trigonal CdS2SeZn2 [No. 156], (11-20) facet, 7.9 Å thick / PET-OMat-S+D3(BJ) (machine-learned potential) / specific surface energy: 0.5 J/m2
monoclinic GeO8SiZr2 [No. 6] / PBE0@PBE / calculated E_gap: 5.0 eV
CoNiSi [F-43m], neutral Ni-on-Co antisite, 24-atom cell, from the pure elements / GGA-PBE / defect formation enthalpy ΔHf: -0.4 eV
orthorhombic MoTe4W [No. 51], sheet, 2-layer slab / rev-vdW-DF2 / E_vac − E_CBM: 4.0 eV
rhombohedral Ca4Ge3Si5 [No. 160] / PET-OMat-S (machine-learned potential) / polycrystalline transverse sound velocity: 3.675 km/s / θD from the mean sound velocity: 422.8 K
TiTaAl4 [Amm2], (010) surface, 3.9 Å film / MACE-MPA-0 (machine-learned potential) / specific surface energy: 1.8 J/m2
rhombohedral Hg6SSeTe6Zn2 [No. 160] / MACE-MPA-0 (machine-learned potential) / V/N: 33 Å3/atom
GaInSe2, Hg_{In} defect in a sheet, 1 of 8 replaced / PBEsol+D3 (remark: doubtful: it includes the strain energy of another functional's geometry) / ΔE_sub: 1.3 eV